Within PBEsol, a neutral interstitial hydrogen atom (Hᵢ) in intermetallic NbMnAu₂ (space group No. 123) (32 atoms per supercell) is found to have a largest shift of a host atom of 0.119 Å.
A neutral interstitial argon atom (Arᵢ) in SrZnB₂O₅ (space group No. 5) (27 atoms per supercell) was studied in r²SCAN, where its largest shift of a host atom equals 1.646 Å.